DFT results

Task: estimate the PBEsol+U+V (U and V by linear response) result for Ba2CrRuO6 (P63mc) (element: Cr).
Answer: energy gap at the PBEsol+U+V level 2.26 eV